Computed values

## AlScZnZr (space group P4mm, tetragonal)
DFT-r2SCAN results
electrons per atom (filled shells, Sc 3d): 2.1
band centre from the Fermi level (filled shells, Sc 3d): -1.89 eV
electrons per atom (filled shells, Zr 4d): 3.4
band centre from the Fermi level (filled shells, Zr 4d): -1.94 eV
electrons per atom (filled shells, Zn 3d): 9.9
band centre from the Fermi level (filled shells, Zn 3d): -7.50 eV

## Pt3Sc2Sn (space group P-3m1, trigonal)
DFT-r2SCAN results
electrons per atom (filled shells, Sn 5p): 2.9
band centre from the Fermi level (filled shells, Sn 5p): -4.16 eV

## Fe3Mo6N2Pt (space group P21, monoclinic)
DFT-r2SCAN results
electrons per atom (filled shells, Mo 4d): 5.1
band centre from the Fermi level (filled shells, Mo 4d): -3.07 eV
electrons per atom (filled shells, Fe 3d): 6.6
band centre from the Fermi level (filled shells, Fe 3d): -2.93 eV
electrons per atom (filled shells, Pt 5d): 8.8
band centre from the Fermi level (filled shells, Pt 5d): -4.37 eV

## Ge2RhY2 (space group P4/mbm, tetragonal)
DFT-r2SCAN results
electrons per atom (filled shells, Y 4d): 2.1
band centre from the Fermi level (filled shells, Y 4d): -2.35 eV
electrons per atom (filled shells, Rh 4d): 8.3
band centre from the Fermi level (filled shells, Rh 4d): -2.35 eV
electrons per atom (filled shells, Ge 4s): 1.3
band centre from the Fermi level (filled shells, Ge 4s): -8.96 eV

## Ca2Ni3PdGe4 (space group P-4m2)
DFT-r2SCAN results
electrons per atom (filled shells, Ge 4p): 3.2
band centre from the Fermi level (filled shells, Ge 4p): -3.28 eV

## La2Pt4P3 (space group I-4m2)
DFT-r2SCAN results
electrons per atom (filled shells, P 3p): 3.6
band centre from the Fermi level (filled shells, P 3p): -4.81 eV

## AgBa2Sb (space group Amm2, orthorhombic)
r2SCAN+rVV10 results
electrons per atom (filled shells, Ba 5p): 6.0
band centre from the Fermi level (filled shells, Ba 5p): -13.87 eV
electrons per atom (filled shells, Ag 4d): 9.9
band centre from the Fermi level (filled shells, Ag 4d): -4.48 eV
electrons per atom (filled shells, Sb 5s): 1.8
band centre from the Fermi level (filled shells, Sb 5s): -8.51 eV

## thallium acetylacetonate (C5H7O2Tl) (space group Iba2, orthorhombic)
r2SCAN+rVV10 results
electrons per atom (filled shells, Tl 6s): 1.8
band centre from the valence band top (filled shells, Tl 6s): -2.78 eV
electrons per atom (filled shells, Tl 6p): 0.6
band centre from the valence band top (filled shells, Tl 6p): -3.21 eV
electrons per atom (filled shells, H 1s): 0.6
band centre from the valence band top (filled shells, H 1s): -5.04 eV